When silver replacing silicon (Ag_{Si}) in zinc-blende Si₀.₅Ge₀.₅ [F4̄3m] (ordered phase of the alloy, minimum-energy defect configuration at each q) is calculated with HSE (remark: the spin is unsure; not checked against measurements), the lowest principal value of the elastic dipole (positive if it expands the crystal) (charge +1, Fermi level at the valence band top) is -0.9 eV, the middle principal value of the elastic dipole (positive if it expands the crystal) (charge +1, Fermi level at the valence band top) is 6.9 eV and the highest principal value of the elastic dipole (positive if it expands the crystal) (charge +1, Fermi level at the valence band top) is 6.9 eV.
When In on Ga's site in wurtzite GaN [P63mc] (in its lowest form at each charge) is calculated with r²SCAN (remark: not checked against measurements), the lowest principal value of the elastic dipole (positive if it expands the crystal) (charge 0) is 8.9 eV, the middle principal value of the elastic dipole (positive if it expands the crystal) (charge 0) is 9.3 eV and the highest principal value of the elastic dipole (positive if it expands the crystal) (charge 0) is 9.3 eV.
When Al on Ga's site next to N on O's site in InGaZnO4 [P2/m] (with its cations ordered, in its lowest form at each charge) is calculated with r²SCAN (remark: the supercell may bias an open shell's anisotropy; not checked against measurements), the lowest principal value of the elastic dipole (positive if it expands the crystal) (charge +2, Fermi level at the valence band top) is 0.5 eV, the middle principal value of the elastic dipole (positive if it expands the crystal) (charge +2, Fermi level at the valence band top) is 8.1 eV and the highest principal value of the elastic dipole (positive if it expands the crystal) (charge +2, Fermi level at the valence band top) is 18.1 eV.
We ran HSE on the carbon-boron pair (C_{N}–B_{Si}) in β-silicon nitride [P6₃/m] (lowest-energy structure taken separately for each charge) (remark: the supercell may bias an open shell's anisotropy; not checked against measurements) and found that its lowest principal value of the elastic dipole (positive if it expands the crystal) (charge -1, Fermi level at the valence band top) is -9.7 eV, its middle principal value of the elastic dipole (positive if it expands the crystal) (charge -1, Fermi level at the valence band top) is -3.3 eV and its highest principal value of the elastic dipole (positive if it expands the crystal) (charge -1, Fermi level at the valence band top) is -2.1 eV.
When hydrogen at an interstitial site (Hᵢ) in sapphire (alumina) (in the energetically most favorable arrangement on its migration route) is calculated with HSE (remark: not checked against measurements), the lowest principal value of the elastic dipole (positive if it expands the crystal) (charge +1, Fermi level at the valence band top) is -0.8 eV, the middle principal value of the elastic dipole (positive if it expands the crystal) (charge +1, Fermi level at the valence band top) is 3.5 eV and the highest principal value of the elastic dipole (positive if it expands the crystal) (charge +1, Fermi level at the valence band top) is 11.8 eV.
When Nb on Ir's site next to a vacancy of Ir in fcc Ir [Fm-3m] (in the lowest form on its migration path) is calculated with r²SCAN (remark: a rival form or path lies close; the same calculation in PBEsol missed its lab check), the lowest principal value of the elastic dipole (positive if it expands the crystal) is -8.8 eV, the middle principal value of the elastic dipole (positive if it expands the crystal) is -4.8 eV and the highest principal value of the elastic dipole (positive if it expands the crystal) is -4.2 eV.
We ran HSE on the vacancy-nitrogen pair (V_{O}–N_{O}) in baddeleyite (zirconia) (in the energetically most favorable arrangement on its migration route) (remark: a rival form or path lies close; not checked against measurements) and found that its lowest principal value of the elastic dipole (positive if it expands the crystal) (charge +1, Fermi level at the valence band top) is -3.3 eV, its middle principal value of the elastic dipole (positive if it expands the crystal) (charge +1, Fermi level at the valence band top) is 2.3 eV and its highest principal value of the elastic dipole (positive if it expands the crystal) (charge +1, Fermi level at the valence band top) is 3.1 eV.
We ran DD-r2SCAN on the vacancy-oxygen pair (V_{Si}–O_{N}) in sinoite (disilicon dinitride oxide) (lowest-energy structure taken separately for each charge) (remark: not checked against measurements) and found that its lowest principal value of the elastic dipole (positive if it expands the crystal) (charge -1, Fermi level at the valence band top) is -30.0 eV, its middle principal value of the elastic dipole (positive if it expands the crystal) (charge -1, Fermi level at the valence band top) is 1.0 eV and its highest principal value of the elastic dipole (positive if it expands the crystal) (charge -1, Fermi level at the valence band top) is 3.6 eV.
We ran DD-r2SCAN on a vacancy of Hf next to a vacancy of O in HfSiO4 [I41/amd] (in its lowest form at each charge) (remark: not checked against measurements) and found that its lowest principal value of the elastic dipole (positive if it expands the crystal) (charge 0) is -5.4 eV, its middle principal value of the elastic dipole (positive if it expands the crystal) (charge 0) is 9.8 eV and its highest principal value of the elastic dipole (positive if it expands the crystal) (charge 0) is 21.4 eV.
We ran r²SCAN on phosphorus replacing silicon (P_{Si}) in C54 titanium disilicide (remark: not checked against measurements) and found that its lowest principal value of the elastic dipole (positive if it expands the crystal) is -2.9 eV, its middle principal value of the elastic dipole (positive if it expands the crystal) is -0.9 eV and its highest principal value of the elastic dipole (positive if it expands the crystal) is -0.6 eV.
When Bi on Si's site next to a vacancy of Si in 4H-SiC [P63mc] (in the lowest form on its migration path) is calculated with GGA-PBEsol (remark: a rival form or path lies close; the supercell may bias an open shell's anisotropy; not checked against measurements), the lowest principal value of the elastic dipole (positive if it expands the crystal) (charge +1, Fermi level at the valence band top) is -12.0 eV, the middle principal value of the elastic dipole (positive if it expands the crystal) (charge +1, Fermi level at the valence band top) is 3.9 eV and the highest principal value of the elastic dipole (positive if it expands the crystal) (charge +1, Fermi level at the valence band top) is 13.9 eV.
When the hydrogen-vacancy pair (Hᵢ–V_{Zr}) in monoclinic ordered Hf₀.₅Zr₀.₅O₂ [Pc] (ordered phase of the alloy, minimum-energy defect configuration at each q) is calculated with HSE (remark: not checked against measurements), the lowest principal value of the elastic dipole (positive if it expands the crystal) (charge -3, Fermi level at the valence band top) is 2.8 eV, the middle principal value of the elastic dipole (positive if it expands the crystal) (charge -3, Fermi level at the valence band top) is 12.1 eV and the highest principal value of the elastic dipole (positive if it expands the crystal) (charge -3, Fermi level at the valence band top) is 14.6 eV.
We ran HSE on the silicon-silicon pair (Si_{Al}–Si_{Al}) in aluminum nitride (lowest-energy structure taken separately for each charge) (remark: the pair may not be bound; not checked against measurements) and found that its lowest principal value of the elastic dipole (positive if it expands the crystal) (charge +2, Fermi level at the valence band top) is -15.5 eV, its middle principal value of the elastic dipole (positive if it expands the crystal) (charge +2, Fermi level at the valence band top) is -15.3 eV and its highest principal value of the elastic dipole (positive if it expands the crystal) (charge +2, Fermi level at the valence band top) is 3.8 eV.
We ran DD-r2SCAN on the nitrogen-aluminum pair (N_{O}–Al_{Ti}) in anatase (titanium dioxide) (lowest-energy structure taken separately for each charge) (remark: the supercell may bias an open shell's anisotropy; not checked against measurements) and found that its lowest principal value of the elastic dipole (positive if it expands the crystal) (charge +1, Fermi level at the valence band top) is 2.4 eV, its middle principal value of the elastic dipole (positive if it expands the crystal) (charge +1, Fermi level at the valence band top) is 13.0 eV and its highest principal value of the elastic dipole (positive if it expands the crystal) (charge +1, Fermi level at the valence band top) is 13.8 eV.
We ran HSE on zinc replacing silicon (Zn_{Si}) in alpha-quartz silica [P3₂21] (lowest-energy structure taken separately for each charge) (remark: the supercell may bias an open shell's anisotropy; not checked against measurements) and found that its lowest principal value of the elastic dipole (positive if it expands the crystal) (charge -1, Fermi level at the valence band top) is 0.2 eV, its middle principal value of the elastic dipole (positive if it expands the crystal) (charge -1, Fermi level at the valence band top) is 0.7 eV and its highest principal value of the elastic dipole (positive if it expands the crystal) (charge -1, Fermi level at the valence band top) is 6.2 eV.
We ran DD-r2SCAN on the hydrogen-vacancy pair (Hᵢ–V_{O}) in monoclinic hafnium oxide (lowest-energy structure taken separately for each charge) (remark: the supercell may bias an open shell's anisotropy; not checked against measurements) and found that its lowest principal value of the elastic dipole (positive if it expands the crystal) (charge -2, Fermi level at the valence band top) is -3.0 eV, its middle principal value of the elastic dipole (positive if it expands the crystal) (charge -2, Fermi level at the valence band top) is 1.3 eV and its highest principal value of the elastic dipole (positive if it expands the crystal) (charge -2, Fermi level at the valence band top) is 14.0 eV.